When SrTh2ON2 (space group I4/mmm) is calculated with DFT (r2SCAN), the formation energy is -2.1 eV/atom.